Simulation summary

Bis(cyclopentadienyl)dimethylhafnium adsorbed on a full inhibitor layer of butylphosphonic acid (bound by BuPO3H2 + OH* → PC4H10O3* + H2O; 3.4 per nm²) on amorphous SiO2 with 4.1 OH per nm² (1.45 nm² cell, gas at 10 Pa) was studied in transition-state theory on ωB97M-V//r2SCAN+rVV10 (remark: not checked against measurements; one patch of a glass that a learned potential made; the slab has a lower form; with estimated vibrations), where its lg θeq for molecular adsorption at 250 °C, with no reactions considered equals -6.4.
Bis(ethylcyclopentadienyl)ruthenium adsorbed on a full inhibitor layer of iodoethane (bound by EtI → C2H4* + I* + ½ H2; 2.5 per nm²) on pristine Ru(0001) (1.57 nm² cell, gas at 10 Pa) was studied in transition-state theory on optB88-vdW//r2SCAN+rVV10 (remark: not checked against measurements; with estimated vibrations), where its lg θeq for molecular adsorption at 250 °C, with no reactions considered equals -5.1.